crystal & space group & system & theory & remark & substitution energy [eV] \\
\hline
MgPtAgGa & F-43m & In substitutional on Mg (In(Mg)), 1/8 substitution & PET-OMat-S (machine-learned potential) & - & 1.04 \\
Cu5ZnO8 & I-4m2 & Ni substitutional on Cu (Ni(Cu)) (4-fold site), 1/10 substitution & r2SCAN meta-GGA & doubtful: it includes the strain energy of another functional's geometry & -0.69 \\
ScGa2AlN4 & Pm & Pb substitutional on Sc (Pb(Sc)), 1/4 substitution & DFT-LDA & doubtful: it includes the strain energy of another functional's geometry & 6.11 \\
InSbTe2 & P4/mmm & Pb substituting for Sb, 1 in 8 & MACE-MPA-0 (machine-learned potential) & - & -0.70 \\
Ti2Pt3Ni3 & Pmmm & Hf substitutional on Ti (Hf(Ti)), 1/8 substitution & DFT-LDA & doubtful: it includes the strain energy of another functional's geometry & -0.41 \\
CoNi3GeSi3 & Pmm2 & Ag substitutional on Ni (Ag(Ni)) (10-fold site), 1/12 substitution & HSE06 hybrid DFT & doubtful: it includes the strain energy of another functional's geometry & 2.39 \\
In5GaP5Sb & Pmm2 & Si substitutional on P (Si(P)) (site 3 of 5), 1/20 substitution & DFT-LDA & doubtful: it includes the strain energy of another functional's geometry & 1.43 \\
AsP & - & Zn substituting for As in a sheet, 1 in 16 & HSE06 hybrid DFT & doubtful: a missing or small moment may come from starting with too little spin, or none & 1.21 \\
chalcopyrite AgInS2 & - & Sc substitutional on Ag (Sc(Ag)), 1/8 substitution & r²SCAN+D3(BJ) & - & -1.42 \\
La3Cu & Pnma & Lu substitutional on La (Lu(La)) (15-fold site), 1/24 substitution & DFT (PBEsol) & - & 0.05 \\
La5Si3O & P63/mcm & S substitutional on O (S(O)), 1/4 substitution & HSE06 hybrid DFT & - & 1.49 \\
CaV3Sb4 & Fmmm & Sn substituting for Sb (6-fold site), 1 in 16 & HSE06 hybrid DFT & doubtful: the cell isn't fully relaxed & -0.23 \\
MgCu2SiS4 & Pmn21 & Pb substitutional on Cu (Pb(Cu)), 1/8 substitution & DFT-LDA & doubtful: it includes the strain energy of another functional's geometry & 2.61 \\
Ti2Sn3Se10 & P-1 & Sb substituting for Sn (site 2 of 2), 1 in 6 & r²SCAN+D3(BJ) & - & 0.37 \\
Mg3CuAl3Ge2 & P31m & Sb substitutional on Ge (Sb(Ge)), 1/6 substitution & r2SCAN meta-GGA & - & 0.35 \\
Ba2YMoO6 & Fm-3m & W substitutional on Mo (W(Mo)), 1/4 substitution & DFT (PBEsol) & - & -0.69 \\
KB3S5 & P1 & Al substitutional on B (Al(B)) (site 2 of 3), 1/12 substitution & HSE06 hybrid DFT & doubtful: it includes the strain energy of another functional's geometry & -0.97 \\
TaMo3Se6Te2 & P3m1 & V substituting for Mo (site 2 of 3), 1 in 9 & rVV10 & - & -0.04 \\
Ni3B & P1 & Co substitutional on Ni (Co(Ni)) (next to 3 B and 10 Ni), 1/24 substitution & MACE-MPA-0 (machine-learned potential) & - & 0.20 \\
ZrTi2NiSi4 & Pm & Hf substituting for Zr, 1 in 4 & r2SCAN meta-GGA & - & 0.24 \\
4M-YSeF & - & I substitutional on Se (I(Se)) (site 4 of 4), 1/16 substitution & SevenNet-l3i5 (machine-learned potential) & - & 0.46 \\
SrSi2-type BaSi2 & - & Sc substitutional on Ba (Sc(Ba)), 1/8 substitution & N12 & - & 0.65 \\
InAl3PAs3 & Pmm2 & Zn substitutional on Al (Zn(Al)) (site 3 of 3), 1/12 substitution & DFT-LDA & - & 1.27 \\
MgZnSn2As4 & I-4 & In substitutional on Mg (In(Mg)), 1/5 substitution & r2SCAN meta-GGA & doubtful & 1.24 \\